Calculated properties

MnPt₂ (space group Immm); OFR2 (remark: not the ground state); net magnetic moment 1.25 μB per atom
ordered Zr₀.₅Ti₀.₅N (space group P3̄m1); LDA; density of states within about 0.2 eV of the Fermi level 0.352 states/eV per atom
ZnSi (space group P21/m); r2SCAN+D3(BJ); volume 17.5 Å³ per atom
Rb₂CdF₄ (space group I4/mmm); PBEsol; formation energy -2.51 eV per atom
trigonal barium disilicide (space group P3̄m1), at 1 GPa; r2SCAN; density of states within about 0.2 eV of the Fermi level 0.292 states/eV per atom; mean Fermi velocity 5.721 10⁵ m/s; shear modulus (Hill average) 42.96 GPa; Young's modulus (Hill average) 103.9 GPa; elastic constant C11 128.0 GPa; elastic constant C12 35.96 GPa
Ba₃SnO (space group Pm3̄m), on the lattice of Sr3SnO; PET-OMat-S (machine-learned potential); lowest optical phonon at the zone centre (negative if imaginary) 40.10 cm⁻¹
ordered Hf₀.₅Ti₂.₅Fe₂Ni (space group I4/mmm); AM05 (remark: doubtful: it includes the strain energy of another functional's geometry); formation energy -0.38 eV per atom
SrZnB2O5 (space group C2); evGW@r2SCAN; calculated smallest direct gap 7.850 eV